| crystal | symmetry | method | result |
|---|---|---|---|
| CsPr(CO₃)₂ | #2 | DFT (r2SCAN) | u_rms(C) along a at 298 K 0.102 Å; RMS atomic displacement (C, b axis, 298 K) 0.107 Å; C c-axis RMS displacement at 298 K 0.098 Å; u_rms(O) along a at 298 K 0.129 Å; RMS atomic displacement (O, b axis, 298 K) 0.135 Å; O c-axis RMS displacement at 298 K 0.118 Å |
| Ba2Ga7Sn | P-4m2 | PBEsol+SOC | energy below which phonons contribute half of the electrical resistivity at 77 K 9.2 meV |